Simulation summary

Formula  Case  Theory  Remark  Result
(101) surface of α-cristobalite SiO2 at a coverage of 4.9 NH2 nm⁻²  reaction NH2* + aniline → NHPh* + NH3, 1.63 nm² cell, gas at 10 Pa  transition-state theory on HSE06-D3(BJ)//r²SCAN+rVV10  r2SCAN+rVV10 missed its lab check on sticking probabilities; the slab has a lower form; the surface is metastable, as it has a lower form  common logarithm of the net per-site reaction rate in s⁻¹ at 150 °C, competition from other reactions ignored -10.4; common logarithm of the net per-site reaction rate in s⁻¹ at 250 °C, competition from other reactions ignored -8.7; common logarithm of the net per-site reaction rate in s⁻¹ at 350 °C, competition from other reactions ignored -7.5; common logarithm of the net per-site reaction rate in s⁻¹ at 450 °C, competition from other reactions ignored -6.6
amorphous Si3N4 surface with 4.3 NH2 nm⁻² and 4.3 NH nm⁻²  reaction N-H* + HfCp(OMe)3 → N-Hf(C5H5)(OMe)2* + MeOH (HfCp(OMe)3 = (cyclopentadienyl)trimethoxohafnium) at a full inhibitor layer of acetic acid (bound by AcOH + NH2* → C2H3O2* + NH3; 4.3 per nm²), 1.16 nm² cell, gas at 10 Pa  transition-state theory on ωB97M-V//r²SCAN+rVV10  not checked against measurements; its edge-sharing tetrahedra may be unusually reactive; one patch of a glass that a learned potential made; the slab has a lower form; with estimated vibrations  common logarithm of the net per-site reaction rate in s⁻¹ at 150 °C, competition from other reactions ignored -12.4; common logarithm of the net per-site reaction rate in s⁻¹ at 250 °C, competition from other reactions ignored -11.4; common logarithm of the net per-site reaction rate in s⁻¹ at 350 °C, competition from other reactions ignored -10.7